Calculated properties

| Compound | Symmetry | Theory | R at λ = 450 nm [%] | R at λ = 550 nm [%] | R at λ = 633 nm [%] | R at λ = 650 nm [%] |
|---|---|---|---|---|---|---|
| Pt-Cu-In compound Pt6CuIn | No. 123 | r2SCAN | 61 | 64 | 66 | 66 |
| Mg-Rh compound MgRh2 | No. 194 | r2SCAN | 63 | 58 | 62 | 63 |
| Y-Ir-Ga compound Y3Ir2Ga | No. 123 | r2SCAN | 43 | 47 | 59 | 61 |
| BaRh2GeAs | No. 107 | r2SCAN | 38 | 42 | 49 | 49 |
| Ni-Pt-Cu-Zn compound Ni2PtCu2Zn2 | No. 12 | r2SCAN | 59 | 62 | 63 | 63 |
| ScTiIr | Pnma | r2SCAN | 46 | 41 | 49 | 50 |
| Sc-Pt-Zn compound Sc2PtZn | No. 123 | r2SCAN | 35 | 44 | 54 | 56 |
| Y-Pd-In compound Y3Pd2In | No. 123 | r2SCAN | 40 | 52 | 48 | 47 |
| La-Ag compound La4Ag | No. 139 | r2SCAN | 65 | 60 | 60 | 61 |
| Eu-Cu compound EuCu | No. 221 | r2SCAN | 46 | 42 | 33 | 32 |
| Ba-Ca-Mg compound Ba2Ca2Mg15 | No. 166 | r2SCAN | 72 | 78 | 79 | 79 |
| manganese gallium selenide (Mn2GaSe4) | No. 227 | r2SCAN | 29 | 24 | 18 | 17 |
| Sr-Cu-Al compound Sr3Cu4Al4 | No. 217 | r2SCAN | 52 | 59 | 60 | 60 |
| platinum silver antimonide (Pt14AgSb) | No. 65 | r2SCAN | 64 | 71 | 75 | 76 |
| Ag-Ga-Sn compound Ag3Ga2Sn2 | No. 2 | r2SCAN | 71 | 71 | 74 | 75 |
| Sc2AgAu4Al | R-3m | r2SCAN | 38 | 53 | 71 | 74 |
| Sc-Pd-Pt compound Sc3PdPt2 | No. 123 | r2SCAN | 16 | 52 | 60 | 63 |
| lanthanum magnesium gallium germanide (LaMgGaGe2) | No. 156 | r2SCAN | 54 | 47 | 48 | 48 |
| calcium titanium rhodium arsenide (Ca2TiRh4As3) | No. 115 | r2SCAN | 48 | 48 | 52 | 52 |
| Pt-Au-In compound PtAu6In | No. 38 | r2SCAN | 53 | 63 | 71 | 72 |
| Zr-Ru-In compound Zr4Ru2In5 | No. 10 | r2SCAN | 50 | 54 | 55 | 56 |
| titanium silver carbide (Ti2AgC) | No. 166 | r2SCAN | 37 | 37 | 44 | 49 |
| Ba2PdPt4Ge3 | P-4m2 | r2SCAN | 43 | 47 | 50 | 51 |
| TbPdAl | P-62m | r2SCAN | 49 | 48 | 52 | 52 |